DFT results

## chalcopyrite CdSnP2 (space group I-42d), Mn substituting for Cd, 1 in 8
AM05 results
cell spin magnetic moment: 5 μB
highest spin magnetic moment among all atomic sites: 4.357 μB